When an additional B atom in a-WN (in one cell, at the most stable site, with nearby atoms N 1.45, N 1.47, W 2.34, W 2.35, W 2.35, W 2.68, W 2.71 Å away) is calculated with r²SCAN (remark: a most stable site has a host atom moved to another place, and a lower one may have been missed; a learned potential made the glass), the vibrational frequency ν_min of B (lowest of 3 modes, fixed host) is 440 cm-1, the frequency of the second-lowest of the three boron vibrational modes with the host held fixed is 665 cm-1 and the ν_max of the three B modes (host fixed) is 971 cm-1.

When the transition state for diffusion of B into the N-terminated ε-TaN(10-11) surface (1.2 B atoms/nm², between its most stable site up to 2.15 Å deep and that 2.15 to 4.3 Å deep) is calculated with rev-vdW-DF2 (remark: rough, as the saddle is mainly a motion of other atoms; the saddle leads to a state with a displaced host atom), the ν⊥(B) (lower of two modes perpendicular to the path, fixed host) is 728 cm-1 and the wavenumber ν̃ of the higher of two localised B modes across the path in a static lattice is 904 cm-1.